compound & space group & case & theory & remark & ²⁷Al isotropic hyperfine coupling constant [MHz] & ²⁷Al anisotropic hyperfine constant b (A∥ = a + 2b) [MHz] \\
\hline
wurtzite AlN & P63mc & Zn on Al's site next to Zn on Al's site, charge +1, spin 3/2, about Cs symmetry, nucleus: Al with 4 N at 1.88 to 1.89 Å, 3.73 Å from the atom with the most spin, mean of 2 alike & r²SCAN on HSE06 geometries & rough, as it's sensitive to the k-mesh; the isotropic part lacks core polarization & -5.54 & 0.59 \\
theta-Al₂O₃ & C2/m & Hf(Al)-Vac(Al) pair, charge -1, spin 1/2, on the Al site with 4 O at a mean 1.77 Å and the Al site with 6 O at a mean 1.93 Å, about Cs symmetry, nucleus: Al with 6 O at 1.80 to 2.08 Å, part of the defect, 6.32 Å from the atom with the most spin & HSE06 & the isotropic part lacks core polarization & -0.04 & 0.07 \\